When a Zn atom (neighbours O at 1.97, 1.98, 2.09 and 2.12 Å; nearest metal Zn at 3.03 Å) in amorphous InGaZnO4 of low density (5.24 g/cm³) (defect-free, quenched sample 6) is calculated with LAK ΔSCF on r2SCAN geometries (remark: not checked against measurements; a learned potential made the glass), the ΔBE(Zn 2p) relative to the Zn mean in the defect-free film is 0.23 eV.

When a Zn atom (with a share of the trapped electrons; neighbours O at 1.97, 1.98 and 2.47 Å; nearest metal In at 2.53 Å; 2.32 Å from the defect) at interstitial H (charge -1; as a hydroxyl; nearest metals Zn at 2.3 Å, In at 2.5 Å, In at 2.6 Å, In at 2.6 Å and In at 2.8 Å) in amorphous oxide with a metal composition of In:Ga:Zn = 4:1:1 is calculated with HSE06 ΔSCF on r2SCAN geometries (remark: not checked against measurements; a learned potential made the glass; it may ionize in a larger cell; metals trap two of the electrons, and in HSE06 such forms are almost never as stable as charge +1; without the cell's charged background, about 0.2 eV higher per unit of positive charge), the ΔBE(Zn 2p) relative to the Zn mean in the defect-free film is -0.12 eV.

We ran HSE06 ΔSCF on r2SCAN geometries on a Zn atom (with a share of the trapped electrons; neighbours O at 1.95, 1.98 and 2.37 Å; nearest metal Zn at 2.41 Å; 2.38 Å from the defect) at interstitial H (charge -1; as a hydroxyl; nearest metals Zn at 2.4 Å, Zn at 2.4 Å, Zn at 2.6 Å, Zn at 2.6 Å and Zn at 2.7 Å) in amorphous Ga-Zn mixed oxide with a molar Ga-to-Zn ratio of 1:5 (remark: not checked against measurements; a learned potential made the glass; metals trap two of the electrons, and in HSE06 such forms are almost never as stable as charge +1; includes a lasting rearrangement of the glass; without the cell's charged background, about 0.2 eV higher per unit of positive charge) and found that its ΔBE(Zn 2p) relative to the Zn mean in the defect-free film is -0.21 eV.

When a Zn atom (neighbours O at 1.91, 1.99 and 2.03 Å; H at 1.72 Å; nearest metal Ga at 3.12 Å; 1.72 Å from the defect) at an O vacancy holding one H (charge +1; as H on metal; the missing O was bonded to 1 In and 2 Ga; nearest metals Zn at 2.0 Å, In at 2.3 Å, Ga at 2.7 Å, Ga at 3.1 Å and Ga at 3.4 Å) in amorphous In-Ga-Zn oxide (In:Ga:Zn = 1:4:1) is calculated with r2SCAN ΔSCF (remark: not checked against measurements; a learned potential made the glass; includes a lasting rearrangement of the glass; without the cell's charged background, about 0.2 eV higher per unit of positive charge), the ΔBE(Zn 2p) relative to the Zn mean in the defect-free film is 0.17 eV.

We ran HSE06 ΔSCF on r2SCAN geometries on a Zn atom (neighbours O at 1.93, 2.00 and 2.02 Å; H at 1.70 Å; nearest metal Zn at 2.72 Å; 1.7 Å from the defect) at an O vacancy holding one H (charge -1; as H on metal; the missing O was bonded to 1 In, 1 Ga and 1 Zn; nearest metals Zn at 1.9 Å, In at 2.2 Å, Ga at 2.4 Å, Ga at 3.0 Å and Ga at 3.4 Å) in amorphous oxide with a metal composition of In:Ga:Zn = 2:1:1 (remark: not checked against measurements; a learned potential made the glass; metals trap two of the electrons, and in HSE06 such forms are almost never as stable as charge +1; includes a lasting rearrangement of the glass; without the cell's charged background, about 0.2 eV higher per unit of positive charge) and found that its ΔBE(Zn 2p) relative to the Zn mean in the defect-free film is 0.22 eV.

When a Zn atom (neighbours O at 1.96, 1.98, 1.99 and 2.01 Å; nearest metal Zn at 2.89 Å; 2.5 Å from the defect) at interstitial H (charge +1; as a hydroxyl; nearest metals Zn at 2.3 Å, Zn at 2.5 Å, Zn at 2.5 Å, In at 2.6 Å and Ga at 2.7 Å) in amorphous oxide with a metal composition of In:Ga:Zn = 1:1:4 is calculated with HSE06 ΔSCF on r2SCAN geometries (remark: not checked against measurements; a learned potential made the glass; without the cell's charged background, about 0.2 eV higher per unit of positive charge), the ΔBE(Zn 2p) relative to the Zn mean in the defect-free film is 0.40 eV.

We ran HSE06 ΔSCF on r2SCAN geometries on a Zn atom (neighbours O at 1.91, 1.94, 2.05 and 2.07 Å; nearest metal Zn at 2.86 Å; 2.52 Å from the defect) at interstitial H (charge +1; as a hydroxyl; nearest metals Zn at 2.5 Å, Zn at 2.5 Å, Zn at 2.5 Å, Zn at 2.6 Å and Zn at 2.7 Å) in amorphous In-Zn mixed oxide with a molar In-to-Zn ratio of 1:3 (remark: not checked against measurements; a learned potential made the glass; without the cell's charged background, about 0.2 eV higher per unit of positive charge) and found that its ΔBE(Zn 2p) relative to the Zn mean in the defect-free film is -0.15 eV.

We ran r2SCAN ΔSCF on a Zn atom (neighbours O at 1.89, 1.93, 1.95 and 2.08 Å; nearest metal Zn at 3.10 Å; 2.47 Å from the defect) at interstitial H (charge +1; as a hydroxyl; nearest metals Zn at 2.5 Å, Zn at 2.6 Å, Ga at 2.7 Å, In at 2.7 Å and In at 2.9 Å) in amorphous In-Ga-Zn oxide (In:Ga:Zn = 2:2:1) (remark: not checked against measurements; a learned potential made the glass; without the cell's charged background, about 0.2 eV higher per unit of positive charge) and found that its ΔBE(Zn 2p) relative to the Zn mean in the defect-free film is -0.27 eV.

When a Zn atom (neighbours O at 1.91, 1.96 and 2.01 Å; H at 1.71 Å; nearest metal Zn at 2.89 Å; 1.71 Å from the defect) at interstitial H (charge -1; as H on metal; nearest metals Zn at 1.7 Å, In at 1.8 Å, In at 2.7 Å, Zn at 3.3 Å and In at 3.4 Å) in amorphous In-Ga-Zn oxide (In:Ga:Zn = 1:3:6) is calculated with LAK ΔSCF on r2SCAN geometries (remark: not checked against measurements; a learned potential made the glass; usually not the lowest form at this charge; without the cell's charged background, about 0.2 eV higher per unit of positive charge), the ΔBE(Zn 2p) relative to the Zn mean in the defect-free film is -0.10 eV.

We ran LAK ΔSCF on r2SCAN geometries on a Zn atom (with a share of the trapped electrons; neighbours O at 1.95, 2.10 and 2.28 Å; nearest metal In at 2.68 Å; 2.45 Å from the defect) at interstitial H (charge -1; as a hydroxyl; nearest metals Zn at 2.4 Å, Zn at 2.4 Å, In at 2.7 Å, In at 2.7 Å and Ga at 2.7 Å) in amorphous oxide with a metal composition of In:Ga:Zn = 5:1:3 (remark: not checked against measurements; a learned potential made the glass; it may ionize in a larger cell; metals trap two of the electrons, and in HSE06 such forms are almost never as stable as charge +1; without the cell's charged background, about 0.2 eV higher per unit of positive charge) and found that its ΔBE(Zn 2p) relative to the Zn mean in the defect-free film is 0.08 eV.

When the nearest metal to an H on metal at an O vacancy holding one H (charge +1) in amorphous Ga-Zn oxide (Ga:Zn = 1:1) is calculated with HSE06 ΔSCF on r2SCAN geometries (remark: not checked against measurements; a learned potential made the glass; without the cell's charged background, about 0.2 eV higher per unit of positive charge; some sites include a lasting rearrangement of the glass), the average Zn 2p chemical shift at 4 zinc sites from the mean zinc binding energy in the defect-free film is 0.11 eV, the lowest shift in Zn 2p core-electron binding energy (ΔCEBE) among 4 zinc sites, measured from the zinc mean in the defect-free film is 0.00 eV and the Zn 2p BE shift vs. the defect-free film's Zn mean (highest of 4 sites occupied by Zn) is 0.29 eV.

When a Zn atom (bonded to 4 O at 1.85 to 2.10 Å; 2.1 Å from the defect's centre; 1.4 Å into the amorphous HfO2 from the interface) at an O vacancy with added 2 F (charge 0; 0.8 Å into the amorphous HfO2 from the interface) in a stack of all-amorphous HfO$_{2}$-on-InGaZnO$_{4}$ stack is calculated with HSE06 ΔSCF (remark: atoms' shifts narrowly missed their lab check; one small model of the interface; includes a wider rearrangement of the stack; atoms move off their sites), the Zn 2p binding energy shift with respect to the same atom without the defect is 0.04 eV.

When Li on Zn's site next to interstitial H in wurtzite ZnO (space group P63mc) (charge 0, atom: Zn with 4 O at 1.96 to 2.00 Å and 1 Li at 2.61 Å, 2.6 Å from the defect) is calculated with HSE06 ΔSCF on r2SCAN geometries (remark: such values missed their lab check, which had only other elements), the Zn 2p core-level binding energy shift from the defect-free crystal is -0.04 eV.

We ran LAK ΔSCF on r2SCAN geometries on a Zn atom (neighbours O at 1.92, 1.97, 1.97 and 2.22 Å; nearest metal Zn at 2.59 Å; 3.13 Å from the defect) at interstitial H (charge +1; as a hydroxyl; nearest metals Zn at 2.5 Å, Zn at 2.5 Å, In at 2.7 Å, In at 2.9 Å and Zn at 3.1 Å) in amorphous In-Zn oxide (In:Zn = 1:2) (remark: not checked against measurements; a learned potential made the glass; includes a lasting rearrangement of the glass; without the cell's charged background, about 0.2 eV higher per unit of positive charge) and found that its ΔBE(Zn 2p) relative to the Zn mean in the defect-free film is 0.54 eV.

We ran LAK ΔSCF on r2SCAN geometries on a Zn atom (neighbours O at 1.86, 1.94 and 1.95 Å; nearest metal Ga at 3.13 Å; 2.93 Å from the defect) at interstitial H (charge +1; as a hydroxyl; nearest metals Ga at 2.5 Å, Ga at 2.5 Å, Zn at 2.6 Å, Zn at 2.9 Å and Ga at 3.1 Å) in amorphous Ga-Zn mixed oxide with a molar Ga-to-Zn ratio of 5:1 (remark: not checked against measurements; a learned potential made the glass; without the cell's charged background, about 0.2 eV higher per unit of positive charge) and found that its ΔBE(Zn 2p) relative to the Zn mean in the defect-free film is 0.99 eV.

We ran LAK ΔSCF on r2SCAN geometries on a metal with a share of the trapped electrons at interstitial H (charge -1; with two electrons trapped on metals) in amorphous In-Ga-Zn oxide (In:Ga:Zn = 5:1:6) (remark: not checked against measurements; a learned potential made the glass; without the cell's charged background, about 0.2 eV higher per unit of positive charge; most sites may ionize in a larger cell; some sites aren't minima in HSE06; most sites include a lasting rearrangement of the glass; most sites are probably less stable than at charge +1) and found that its lowest shift in Zn 2p core-electron binding energy (ΔCEBE) among 7 zinc sites, measured from the zinc mean in the defect-free film is -0.64 eV and its Zn 2p BE shift vs. the defect-free film's Zn mean (highest of 7 sites occupied by Zn) is 0.31 eV.

When a Zn atom (neighbours O at 1.89, 1.98 and 2.01 Å; H at 1.72 Å; nearest metal Ga at 3.12 Å; 1.72 Å from the defect) at an O vacancy holding two H (charge 0; as two H on metals; the missing O was bonded to 1 In, 1 Ga and 2 Zn; nearest metals Zn at 1.9 Å, Ga at 1.9 Å, Zn at 2.2 Å, In at 2.8 Å and Ga at 3.4 Å) in amorphous oxide with a metal composition of In:Ga:Zn = 3:1:2 is calculated with r2SCAN ΔSCF (remark: not checked against measurements; a learned potential made the glass), the ΔBE(Zn 2p) relative to the Zn mean in the defect-free film is -0.06 eV.

When a Zn atom (neighbours O at 1.88, 1.92 and 1.95 Å; H at 1.67 Å; nearest metal Zn at 2.96 Å; 1.67 Å from the defect) at interstitial H (charge -1; as H on metal; nearest metals Zn at 1.7 Å, In at 1.8 Å, In at 3.1 Å, Zn at 3.1 Å and In at 3.3 Å) in amorphous In-Zn mixed oxide with a molar In-to-Zn ratio of 1:1 is calculated with r2SCAN ΔSCF (remark: not checked against measurements; a learned potential made the glass; usually not the lowest form at this charge; includes a lasting rearrangement of the glass; without the cell's charged background, about 0.2 eV higher per unit of positive charge), the ΔBE(Zn 2p) relative to the Zn mean in the defect-free film is -0.24 eV.

When a Zn atom (with a share of the trapped electrons; neighbours O at 1.98, 2.12 and 2.18 Å; nearest metal Zn at 2.47 Å; 3.6 Å from the defect) at interstitial H (charge -1; as a hydroxyl; nearest metals Ga at 2.5 Å, Ga at 2.6 Å, Ga at 2.6 Å, In at 2.7 Å and Ga at 3.4 Å) in amorphous oxide with a metal composition of In:Ga:Zn = 1:2:1 is calculated with r2SCAN ΔSCF (remark: not checked against measurements; a learned potential made the glass; metals trap two of the electrons, and in HSE06 such forms are almost never as stable as charge +1; includes a lasting rearrangement of the glass; without the cell's charged background, about 0.2 eV higher per unit of positive charge), the ΔBE(Zn 2p) relative to the Zn mean in the defect-free film is 0.17 eV.

We ran LAK ΔSCF on r2SCAN geometries on the nearest metal to an H on metal at interstitial H (charge -1) in amorphous oxide with a metal composition of In:Ga:Zn = 1:3:2 (remark: not checked against measurements; a learned potential made the glass; without the cell's charged background, about 0.2 eV higher per unit of positive charge; some sites aren't minima in HSE06; some sites include a lasting rearrangement of the glass; most sites probably have a lower form) and found that its average Zn 2p chemical shift at 10 zinc sites from the mean zinc binding energy in the defect-free film is -0.12 eV, its lowest shift in Zn 2p core-electron binding energy (ΔCEBE) among 10 zinc sites, measured from the zinc mean in the defect-free film is -0.47 eV and its Zn 2p BE shift vs. the defect-free film's Zn mean (highest of 10 sites occupied by Zn) is 0.23 eV.

We ran r2SCAN ΔSCF on a Zn atom (neighbours O at 1.97, 2.03 and 2.11 Å; H at 1.64 Å; nearest metal Zn at 2.77 Å; 1.64 Å from the defect) at interstitial H (charge -1; as H on metal; nearest metals Zn at 1.6 Å, Zn at 1.9 Å, Zn at 2.6 Å, Ga at 2.8 Å and Zn at 3.2 Å) in amorphous oxide with a metal composition of In:Ga:Zn = 1:1:2 (remark: not checked against measurements; a learned potential made the glass; usually not the lowest form at this charge; without the cell's charged background, about 0.2 eV higher per unit of positive charge) and found that its ΔBE(Zn 2p) relative to the Zn mean in the defect-free film is 0.71 eV.

When a Zn atom (bonded to 1 F at 1.96 Å and 3 O at 2.02 to 2.04 Å; bonded to the added F; 2.3 Å into the amorphous InGa3Zn2O8 from the interface) at an O vacancy with added F (charge +1; 0.8 Å into the amorphous InGa3Zn2O8 from the interface) in a stack of all-amorphous HfO$_{2}$-on-InGa$_{3}$Zn$_{2}$O$_{8}$ stack is calculated with r2SCAN ΔSCF on HSE06 geometries (remark: atoms' shifts narrowly missed their lab check; one small model of the interface; includes a wider rearrangement of the stack), the ΔE$_{B}$(Zn 2p) referenced to the average line position inside the a-InGa$_{3}$Zn$_{2}$O$_{8}$ layer without the defect is 0.65 eV.

We ran PBEsol ΔSCF on HSE06 geometries on a Zn atom (bonded to 4 O at 1.92 to 2.06 Å; 1.7 Å into the amorphous InGa3Zn2O8 from the interface) in a stack of all-amorphous Al$_{2}$O$_{3}$-on-InGa$_{3}$Zn$_{2}$O$_{8}$ stack (remark: atoms' shifts narrowly missed their lab check; one small model of the interface) and found that its Zn 2p core-electron binding energy shift (ΔCEBE), with the a-InGa$_{3}$Zn$_{2}$O$_{8}$ interior average set to zero is -0.14 eV, its initial-state Zn 2p CLS (vs. a-InGa$_{3}$Zn$_{2}$O$_{8}$ interior average) is -0.07 eV and its Zn 2p binding-energy shift due to final-state effects (reference: average line inside the amorphous InGa$_{3}$Zn$_{2}$O$_{8}$ film) is -0.07 eV.

We ran PBEsol ΔSCF on HSE06 geometries on a Zn atom (bonded to 3 O at 1.89 to 2.07 Å and 1 F at 2.09 Å; bonded to the added F; 1.8 Å into the amorphous InGaZnO4 from the interface) at an O vacancy with added F (charge +1; 2.3 Å into the amorphous InGaZnO4 from the interface) in a stack of all-amorphous Al$_{2}$O$_{3}$-on-InGaZnO$_{4}$ stack (remark: atoms' shifts narrowly missed their lab check; one small model of the interface) and found that its ΔE$_{B}$(Zn 2p) referenced to the average line position inside the a-InGaZnO$_{4}$ layer without the defect is 0.81 eV, its initial-state contribution to the Zn 2p core-level shift relative to the mean line position inside defect-free amorphous InGaZnO$_{4}$ is 0.54 eV and its total minus initial-state Zn 2p BE shift, both measured from the mean line inside the amorphous InGaZnO$_{4}$ with the defect absent is 0.27 eV.

We ran LAK ΔSCF on r2SCAN geometries on a Zn atom (neighbours O at 1.91, 1.92, 1.95 and 2.12 Å; nearest metal Zn at 2.75 Å) in amorphous Ga-Zn mixed oxide with a molar Ga-to-Zn ratio of 1:2 (melt-quench model no. 2, without defects) (remark: not checked against measurements; a learned potential made the glass) and found that its ΔBE(Zn 2p) relative to the Zn mean in the defect-free film is -0.08 eV.

When a Zn atom (with a share of the trapped electrons; neighbours O at 1.86, 2.00 and 2.21 Å; nearest metal In at 2.60 Å; 1.64 Å from the defect) at an O vacancy holding one H (charge -1; as H on metal; the missing O was bonded to 1 In, 1 Ga and 2 Zn; nearest metals Zn at 1.6 Å, In at 2.0 Å, In at 2.2 Å, Zn at 2.3 Å and Ga at 3.0 Å) in amorphous oxide with a metal composition of In:Ga:Zn = 4:2:3 is calculated with r2SCAN ΔSCF (remark: not checked against measurements; a learned potential made the glass; it may ionize in a larger cell; metals trap two of the electrons, and in HSE06 such forms are almost never as stable as charge +1; without the cell's charged background, about 0.2 eV higher per unit of positive charge), the ΔBE(Zn 2p) relative to the Zn mean in the defect-free film is 0.18 eV.

We ran HSE06 ΔSCF on a Zn atom (bonded to 5 O at 1.96 to 2.28 Å; 0.3 Å into the amorphous InGaZnO4 from the interface) in a stack of all-amorphous SiO$_{2}$-on-InGaZnO$_{4}$ stack (remark: atoms' shifts narrowly missed their lab check; one small model of the interface) and found that its Zn 2p core-electron binding energy shift (ΔCEBE), with the a-InGaZnO$_{4}$ interior average set to zero is -0.03 eV.

When a Zn atom (neighbours O at 2.04, 2.04, 2.06, 2.25 and 2.30 Å; nearest metal In at 3.01 Å; 2.76 Å from the defect) at interstitial H (charge +1; as a hydroxyl; nearest metals Zn at 2.4 Å, In at 2.7 Å, In at 2.7 Å, Zn at 2.8 Å and In at 2.9 Å) in amorphous In-Zn oxide (In:Zn = 2:1) is calculated with r2SCAN ΔSCF (remark: not checked against measurements; a learned potential made the glass; includes a lasting rearrangement of the glass; without the cell's charged background, about 0.2 eV higher per unit of positive charge), the ΔBE(Zn 2p) relative to the Zn mean in the defect-free film is 0.29 eV.

When a Zn atom (neighbours O at 2.05, 2.09, 2.10, 2.18 and 2.20 Å; nearest metal Zn at 3.00 Å) in amorphous In-Ga-Zn oxide (In:Ga:Zn = 2:1:2) (defect-free, quenched sample 2) is calculated with LAK ΔSCF on r2SCAN geometries (remark: not checked against measurements; a learned potential made the glass), the ΔBE(Zn 2p) relative to the Zn mean in the defect-free film is 0.46 eV.

When a Zn atom (neighbours O at 1.92, 1.98 and 2.00 Å; H at 1.68 Å; nearest metal In at 2.79 Å; 1.68 Å from the defect) at interstitial H (charge -1; as H on metal; nearest metals Zn at 1.7 Å, In at 1.9 Å, Zn at 2.5 Å, Ga at 3.0 Å and In at 3.1 Å) in amorphous oxide with a metal composition of In:Ga:Zn = 3:1:1 is calculated with r2SCAN ΔSCF (remark: not checked against measurements; a learned potential made the glass; usually not the lowest form at this charge; without the cell's charged background, about 0.2 eV higher per unit of positive charge), the ΔBE(Zn 2p) relative to the Zn mean in the defect-free film is 0.20 eV.

When a zinc-vacancy complex (Zn$_\text{Si}$–Va$_\text{Si}$) in diamond cubic Si (charge 0, atom: Zn with 6 Si at 2.75 Å, part of the defect) is calculated with PBEsol ΔSCF on r2SCAN geometries (remark: such values missed their lab check, which had only other elements; one k-point can split like atoms by about 0.3 eV; less sure, as charge may have moved towards the hole), the ΔE$_{B}$(Zn 2p) relative to Zn_Si (q = -2) is 1.21 eV.

When a Zn atom (neighbours O at 1.94, 1.99, 2.03 and 2.03 Å; nearest metal Ga at 3.02 Å; 2.9 Å from the defect) at an O vacancy (charge +2; the missing O was bonded to 3 In and 1 Ga; nearest metals Ga at 2.1 Å, In at 2.3 Å, In at 2.4 Å, In at 2.8 Å and Zn at 2.9 Å) in amorphous oxide with a metal composition of In:Ga:Zn = 3:2:1 is calculated with HSE06 ΔSCF on r2SCAN geometries (remark: not checked against measurements; a learned potential made the glass; includes a lasting rearrangement of the glass; without the cell's charged background, about 0.2 eV higher per unit of positive charge), the ΔBE(Zn 2p) relative to the Zn mean in the defect-free film is -0.01 eV.